Within r²SCAN+rVV10, SiH2I2 adsorbed on α-cristobalite SiO2(101) with 4.9 single silanols per nm² (coverage 0.61 per nm², intact) is found to have an energy cost of deforming the surface to its adsorbed geometry of 0.08 eV, an adsorbate contribution to the deformation energy of 0.00 eV, an adsorbate-surface interaction energy relative to the deformed fragments of -0.59 eV, a nonlocal dispersion component of E_ads of -0.29 eV, a ΔZPE of adsorption of 0.01 eV and a highest harmonic vibrational frequency of the adsorbate of 2283 cm⁻¹.
SiH2(NEt2)2 adsorbed on TiN(111), with a full layer of O in the places of the next N (coverage 0.68 per nm², intact) was studied in r²SCAN+rVV10 (remark: an idealized termination; at best metastable, as a reacted form is lower in r2SCAN+rVV10; a bond of the surface opens), where its energy cost of deforming the surface to its adsorbed geometry equals 1.49 eV, its adsorbate contribution to the deformation energy equals 0.53 eV, its adsorbate-surface interaction energy relative to the deformed fragments equals -3.37 eV and its nonlocal dispersion component of E_ads equals -0.60 eV.
BH3 adsorbed on the (0001) face of β-Si3N4 carrying 6.0 × 10¹⁴ cm⁻² NH2 and 6.0 × 10¹⁴ cm⁻² NH (coverage 0.67 per nm², intact) was studied in r²SCAN+rVV10, where its energy cost of deforming the surface to its adsorbed geometry equals 0.33 eV, its adsorbate contribution to the deformation energy equals 0.77 eV, its adsorbate-surface interaction energy relative to the deformed fragments equals -2.86 eV, its nonlocal dispersion component of E_ads equals -0.12 eV, its ΔZPE of adsorption equals 0.14 eV and its highest harmonic vibrational frequency of the adsorbate equals 2451 cm⁻¹.
Within r²SCAN+rVV10, N2 adsorbed on AlN(0001) with NH2 on 3/4 of the top Al atoms and NH3 on the remaining 1/4 (coverage 1.00 per nm², intact) (remark: the slab has an unscreened polarization field) is found to have an energy cost of deforming the surface to its adsorbed geometry of 0.00 eV, an adsorbate contribution to the deformation energy of 0.00 eV, an adsorbate-surface interaction energy relative to the deformed fragments of -0.11 eV, a nonlocal dispersion component of E_ads of -0.08 eV, a ΔZPE of adsorption of 0.01 eV and a highest harmonic vibrational frequency of the adsorbate of 2424 cm⁻¹.
HfCp(NMe2)3 adsorbed on bare bixbyite Y2O3(111) (coverage 0.52 per nm², intact) was studied in r²SCAN+rVV10, where its energy cost of deforming the surface to its adsorbed geometry equals 0.99 eV, its adsorbate contribution to the deformation energy equals 2.93 eV, its adsorbate-surface interaction energy relative to the deformed fragments equals -6.79 eV and its nonlocal dispersion component of E_ads equals -1.02 eV.
Within r²SCAN+rVV10, MeOH adsorbed on θ-TaN(0001), with a full layer of NH in the places of the next N (coverage 1.12 per nm², intact) (remark: an idealized termination) is found to have an energy cost of deforming the surface to its adsorbed geometry of 0.05 eV, an adsorbate contribution to the deformation energy of 0.00 eV, an adsorbate-surface interaction energy relative to the deformed fragments of -0.48 eV, a nonlocal dispersion component of E_ads of -0.18 eV, a ΔZPE of adsorption of 0.04 eV and a highest harmonic vibrational frequency of the adsorbate of 3645 cm⁻¹.
Within r²SCAN+rVV10, HF on clean Pd(111) (coverage 0.95 per nm², intact) is found to have an energy cost of deforming the surface to its adsorbed geometry of 0.00 eV, an adsorbate contribution to the deformation energy of 0.02 eV, an adsorbate-surface interaction energy relative to the deformed fragments of -0.29 eV, a nonlocal dispersion component of E_ads of -0.08 eV, a ΔZPE of adsorption of 0.01 eV and a highest harmonic vibrational frequency of the adsorbate of 3639 cm⁻¹.
N,N'-diisopropyl-N'',N''-dimethylguanidine adsorbed on hydroxylated α-Al2O3(0001), with 15.3 bridging OH per nm² (coverage 0.73 per nm², intact) was studied in r²SCAN+rVV10, where its energy cost of deforming the surface to its adsorbed geometry equals 0.06 eV, its adsorbate contribution to the deformation energy equals 0.22 eV, its adsorbate-surface interaction energy relative to the deformed fragments equals -1.27 eV and its nonlocal dispersion component of E_ads equals -0.66 eV.
Within r²SCAN+rVV10, CoCp(CO)2 adsorbed on Si(100)-(2×1), with one H on each dimer atom (coverage 0.85 per nm², intact) is found to have an energy cost of deforming the surface to its adsorbed geometry of 0.01 eV, an adsorbate contribution to the deformation energy of 0.00 eV, an adsorbate-surface interaction energy relative to the deformed fragments of -0.44 eV and a nonlocal dispersion component of E_ads of -0.33 eV.
O2 adsorbed on fluorinated monoclinic HfO2(-111), with 18.3 F per nm² (coverage 0.76 per nm², intact) was studied in r²SCAN+rVV10 (remark: the surface is metastable, as it has a lower form), where its energy cost of deforming the surface to its adsorbed geometry equals 0.01 eV, its adsorbate contribution to the deformation energy equals 0.00 eV, its adsorbate-surface interaction energy relative to the deformed fragments equals -0.19 eV, its nonlocal dispersion component of E_ads equals -0.13 eV, its ΔZPE of adsorption equals 0.02 eV and its highest harmonic vibrational frequency of the adsorbate equals 1619 cm⁻¹.
WF6 on an initially clean (10-10) surface of GaN (coverage 1.01 per nm², intact) was studied in r²SCAN+rVV10 (remark: partly dissociated, with a bond stretched by over 18%), where its energy cost of deforming the surface to its adsorbed geometry equals 1.05 eV, its adsorbate contribution to the deformation energy equals 4.27 eV, its adsorbate-surface interaction energy relative to the deformed fragments equals -7.92 eV and its nonlocal dispersion component of E_ads equals -0.47 eV.
Within r²SCAN+rVV10, Cr(CO)6 on an initially clean (110) surface of NiAl (coverage 1.08 per nm², intact) (remark: at best metastable, as a reacted form is lower in r2SCAN+rVV10) is found to have an energy cost of deforming the surface to its adsorbed geometry of 0.50 eV, an adsorbate contribution to the deformation energy of 2.86 eV, an adsorbate-surface interaction energy relative to the deformed fragments of -3.88 eV and a nonlocal dispersion component of E_ads of -0.72 eV.
tBuNH2 adsorbed on bare W(110) (coverage 0.88 per nm², intact) was studied in r²SCAN+rVV10, where its energy cost of deforming the surface to its adsorbed geometry equals 0.13 eV, its adsorbate contribution to the deformation energy equals 0.08 eV, its adsorbate-surface interaction energy relative to the deformed fragments equals -1.81 eV and its nonlocal dispersion component of E_ads equals -0.48 eV.
Within r²SCAN+rVV10, Hf(NMe2)4 adsorbed on fluorinated monoclinic ZrO2(-111), with 18.0 F per nm² (coverage 0.75 per nm², intact) (remark: the surface is metastable, as it has a lower form; a bond of the surface opens) is found to have an energy cost of deforming the surface to its adsorbed geometry of 1.99 eV, an adsorbate contribution to the deformation energy of 2.17 eV, an adsorbate-surface interaction energy relative to the deformed fragments of -6.68 eV and a nonlocal dispersion component of E_ads of -0.97 eV.
Within r²SCAN+rVV10, SiCl4 on a free-standing MoS2 monolayer (coverage 0.72 per nm², intact) is found to have an energy cost of deforming the surface to its adsorbed geometry of 0.00 eV, an adsorbate contribution to the deformation energy of 0.00 eV, an adsorbate-surface interaction energy relative to the deformed fragments of -0.38 eV, a nonlocal dispersion component of E_ads of -0.30 eV, a ΔZPE of adsorption of 0.01 eV and a highest harmonic vibrational frequency of the adsorbate of 614 cm⁻¹.
Within r²SCAN+rVV10, TaF5 adsorbed on bare Mo(110) (coverage 0.89 per nm², intact) (remark: partly dissociated, with a bond stretched by over 18%) is found to have an energy cost of deforming the surface to its adsorbed geometry of 0.27 eV, an adsorbate contribution to the deformation energy of 4.13 eV, an adsorbate-surface interaction energy relative to the deformed fragments of -6.61 eV, a nonlocal dispersion component of E_ads of -0.53 eV, a ΔZPE of adsorption of 0.00 eV and a highest harmonic vibrational frequency of the adsorbate of 651 cm⁻¹.
ZnEt2 adsorbed on bare β-Ga2O3(010) (coverage 0.73 per nm², intact) was studied in r²SCAN+rVV10 (remark: the surface is metastable, as it has a lower form; at best metastable, as a reacted form is lower in r2SCAN+rVV10), where its energy cost of deforming the surface to its adsorbed geometry equals 1.30 eV, its adsorbate contribution to the deformation energy equals 1.99 eV, its adsorbate-surface interaction energy relative to the deformed fragments equals -5.75 eV and its nonlocal dispersion component of E_ads equals -0.50 eV.
Within r²SCAN+rVV10, O3 on Ge(100)-(2×1) where every dimer carries one OH on one atom and one H on the other, the OH always on the same side of the row (coverage 0.78 per nm², intact) (remark: at best metastable, as a reacted form is lower in r2SCAN+rVV10; a bond of the surface opens) is found to have an energy cost of deforming the surface to its adsorbed geometry of 2.57 eV, an adsorbate contribution to the deformation energy of 1.34 eV, an adsorbate-surface interaction energy relative to the deformed fragments of -5.25 eV, a nonlocal dispersion component of E_ads of -0.24 eV, a ΔZPE of adsorption of 0.03 eV and a highest harmonic vibrational frequency of the adsorbate of 887 cm⁻¹.
Within r²SCAN+rVV10, Si2H6 adsorbed on Si0.5Ge0.5(100)-(2×1), with one Cl on each dimer atom (coverage 0.82 per nm², intact) (remark: one random arrangement of the alloy; at best metastable, as a reacted form is lower in r2SCAN+rVV10) is found to have an energy cost of deforming the surface to its adsorbed geometry of 0.00 eV, an adsorbate contribution to the deformation energy of 0.00 eV, an adsorbate-surface interaction energy relative to the deformed fragments of -0.23 eV and a nonlocal dispersion component of E_ads of -0.17 eV.
Within r²SCAN+rVV10, Se(SiMe3)2 adsorbed on bare Cu(111) (coverage 0.67 per nm², intact) (remark: at best metastable, as a reacted form is lower in r2SCAN+rVV10) is found to have an energy cost of deforming the surface to its adsorbed geometry of 0.07 eV, an adsorbate contribution to the deformation energy of 0.10 eV, an adsorbate-surface interaction energy relative to the deformed fragments of -1.40 eV and a nonlocal dispersion component of E_ads of -0.71 eV.
CH4 on an initially clean (110) surface of RuAl (coverage 1.00 per nm², intact) was studied in r²SCAN+rVV10, where its energy cost of deforming the surface to its adsorbed geometry equals 0.02 eV, its adsorbate contribution to the deformation energy equals 0.02 eV, its adsorbate-surface interaction energy relative to the deformed fragments equals -0.30 eV, its nonlocal dispersion component of E_ads equals -0.14 eV, its ΔZPE of adsorption equals 0.01 eV and its highest harmonic vibrational frequency of the adsorbate equals 3154 cm⁻¹.
BH3/anatase-TiO2(101), clean surface (coverage 0.86 per nm², intact) was studied in r²SCAN+rVV10, where its energy cost of deforming the surface to its adsorbed geometry equals 0.42 eV, its adsorbate contribution to the deformation energy equals 1.12 eV, its adsorbate-surface interaction energy relative to the deformed fragments equals -3.12 eV, its nonlocal dispersion component of E_ads equals -0.14 eV, its ΔZPE of adsorption equals 0.15 eV and its highest harmonic vibrational frequency of the adsorbate equals 2556 cm⁻¹.
HCl on amorphous InGaZnO4 with 6.9 OH/nm² (coverage 0.86 per nm², intact) was studied in r²SCAN+rVV10 (remark: one small patch, and a learned potential made the glass; the surface is metastable, as it has a lower form; at best metastable, as a reacted form is lower in r2SCAN+rVV10), where its energy cost of deforming the surface to its adsorbed geometry equals 0.01 eV, its adsorbate contribution to the deformation energy equals 0.00 eV, its adsorbate-surface interaction energy relative to the deformed fragments equals -0.29 eV, its nonlocal dispersion component of E_ads equals -0.13 eV, its ΔZPE of adsorption equals 0.03 eV and its highest harmonic vibrational frequency of the adsorbate equals 2931 cm⁻¹.
WOCl4 on clean Co(0001) (coverage 1.19 per nm², intact) was studied in r²SCAN+rVV10 (remark: partly dissociated, with a bond stretched by over 18%; at best metastable, as a reacted form is lower in r2SCAN+rVV10), where its energy cost of deforming the surface to its adsorbed geometry equals 0.24 eV, its adsorbate contribution to the deformation energy equals 3.05 eV, its adsorbate-surface interaction energy relative to the deformed fragments equals -6.61 eV, its nonlocal dispersion component of E_ads equals -0.81 eV, its ΔZPE of adsorption equals 0.00 eV and its highest harmonic vibrational frequency of the adsorbate equals 880 cm⁻¹.
Within r²SCAN+rVV10, ClF3 adsorbed on 4H-SiC(0001), with one OH on each top Si atom (coverage 1.02 per nm², intact) (remark: an idealized termination) is found to have an energy cost of deforming the surface to its adsorbed geometry of 0.15 eV, an adsorbate contribution to the deformation energy of 0.03 eV, an adsorbate-surface interaction energy relative to the deformed fragments of -0.71 eV, a nonlocal dispersion component of E_ads of -0.20 eV, a ΔZPE of adsorption of 0.02 eV and a highest harmonic vibrational frequency of the adsorbate of 703 cm⁻¹.
O3 adsorbate on hexagonal La2O3(0001) bearing 10.0 OH per nm² from hydroxylation (coverage 0.83 per nm², intact) was studied in r²SCAN+rVV10 (remark: one of several forms of this termination; the surface is metastable, as it has a lower form), where its energy cost of deforming the surface to its adsorbed geometry equals 1.68 eV, its adsorbate contribution to the deformation energy equals 0.44 eV, its adsorbate-surface interaction energy relative to the deformed fragments equals -3.59 eV, its nonlocal dispersion component of E_ads equals -0.23 eV, its ΔZPE of adsorption equals 0.01 eV and its highest harmonic vibrational frequency of the adsorbate equals 1074 cm⁻¹.
MeNH2 adsorbed on Ru(0001), with a quarter layer of O in hcp hollows (2×2) (coverage 0.99 per nm², intact) was studied in r²SCAN+rVV10, where its energy cost of deforming the surface to its adsorbed geometry equals 0.06 eV, its adsorbate contribution to the deformation energy equals 0.03 eV, its adsorbate-surface interaction energy relative to the deformed fragments equals -1.87 eV and its nonlocal dispersion component of E_ads equals -0.31 eV.